DFT results

Within DD-PBE0 on HSE06 geometries, Na_Mg–Na_Mg in MgO (magnesium oxide) (Fm-3m, No. 225) (charge 0, spin 1, about D2h symmetry, nucleus: Na with 6 O at 2.20 to 2.30 Å, part of the defect, 2.3 Å from the atom with the most spin, mean of 2 alike) (remark: HSE06, which gave the structure, may spread the hole too far) is found to have a quadrupole coupling eQVzz/h of ²³Na of -4.21 MHz and a net spin on the atom (in its Voronoi cell) of 0.011 electrons.
Na on Sr's site next to Sc on Ti's site in tetragonal SrTiO3 (I4/mcm) (charge -1, spin 1/2, about C1 symmetry, nucleus: Na with 9 O at 2.52 to 2.89 Å, part of the defect, 2.74 Å from the atom with the most spin) was studied in hybrid DFT (HSE06) (remark: this charge is never the stable one; some of the distortion may be the host's own), where its quadrupole coupling eQVzz/h of ²³Na equals 0.86 MHz, its field-gradient asymmetry η equals 0.54, its net spin on the atom (in its Voronoi cell) equals -0.002 electrons and its net s spin on the atom (in its PAW sphere) equals -0.001 electrons.
Within r²SCAN on HSE06 geometries, B on Si's site next to interstitial Na in alpha-quartz SiO2 (P3221) (charge -1, spin 1/2, about C1 symmetry, nucleus: Na with 6 O at 2.14 to 2.49 Å, part of the defect, 3.02 Å from the atom with the most spin) (remark: this charge is never the stable one) is found to have a quadrupole coupling eQVzz/h of ²³Na of -5.26 MHz and a net spin on the atom (in its Voronoi cell) of 0.004 electrons.